First-principles data

r2SCAN+U predicts that triclinic Cr2MnO8 in No. 2 has an energy of formation of -1.59 eV/atom. r2SCAN gives orthorhombic Be2SO4F2 in No. 43 an energy of formation of -2.48 eV/atom. PBE gives Li2B4O7 in C2 an energy of formation of -2.34 eV/atom. Experiment gives Li2B4O7 (tetragonal, I41cd) a formation enthalpy of -3377 kJ/mol, or -2.692 eV/atom. PBEsol gives Ag2Pd3O8 in Cm an energy of formation of -0.32 eV/atom. r2SCAN gives cubic Ni20Ti3Si6 in No. 225 an energy of formation of -0.42 eV/atom. r2SCAN predicts that half-Heusler NiYAs has an energy of formation of -1.03 eV/atom. PBE gives orthorhombic Sc2O3 in No. 70 an energy of formation of -3.39 eV/atom. Experimentally, Sc2O3 (cubic, Ia-3) has a formation enthalpy of -1909 kJ/mol. r2SCAN gives Gd2BeSi2 in P4/mbm an energy of formation of -0.50 eV/atom. r2SCAN+rVV10 predicts that hexagonal SnAuY in No. 186 has an energy of formation of -0.93 eV/atom. PBE predicts that Mo3O5F in Pmn21 has an energy of formation of -1.85 eV/atom. r2SCAN+rVV10 gives TlAuS2 in C2/c an energy of formation of -0.15 eV/atom. r2SCAN+rVV10 predicts that rhombohedral Cu3K2Cl2F6 in No. 166 has an energy of formation of -1.95 eV/atom. r2SCAN predicts that tetragonal MgBa4O5 in No. 129 has an energy of formation of -2.79 eV/atom. r2SCAN gives tetragonal Ga2MgTe4 in No. 82 an energy of formation of -0.60 eV/atom. HSE06 gives LiCaAlP2 in Cmc21 an energy of formation of -1.01 eV/atom. r2SCAN+rVV10 predicts that Tl3SF in Pnma has an energy of formation of -0.95 eV/atom. PBE gives h-RuHfP an energy of formation of -1.06 eV/atom. r2SCAN predicts that orthorhombic YFeO3 in Pnma has an energy of formation of -2.81 eV/atom. r2SCAN+U gives monoclinic FeCd2OCl5 in No. 12 an energy of formation of -1.26 eV/atom. r2SCAN+rVV10 gives triclinic Tl3B2Cl9 in No. 2 an energy of formation of -1.15 eV/atom. HSE06 gives Sr3Lu8ZnO16 in Pm an energy of formation of -3.28 eV/atom. r2SCAN gives rhombohedral PaYBa2O6 in No. 148 an energy of formation of -3.64 eV/atom. r2SCAN gives Mg2NbN3 in C2/m an energy of formation of -1.22 eV/atom. r2SCAN gives LaAu2Sb in R-3m (no spin) an energy of formation of -0.81 eV/atom. r2SCAN+rVV10 predicts that cubic Au3Y3Sb4 in No. 220 has an energy of formation of -0.94 eV/atom. r2SCAN predicts that tetragonal HgPd2Hf2 in No. 127 has an energy of formation of -0.56 eV/atom. r2SCAN+D4 gives hexagonal LaO2H in No. 186 an energy of formation of -2.70 eV/atom. PBE0 gives cubic ZrCdF6 in No. 225 an energy of formation of -3.37 eV/atom. r2SCAN+D4 predicts that monoclinic AlICl6 in No. 12 has an energy of formation of -1.06 eV/atom. r2SCAN+rVV10 gives orthorhombic CNCl in No. 59 an energy of formation of 0.31 eV/atom. r2SCAN predicts that ScCoNi4 in F-43m has an energy of formation of -0.21 eV/atom. r2SCAN gives Co3O2F4 in C2/m an energy of formation of -1.83 eV/atom.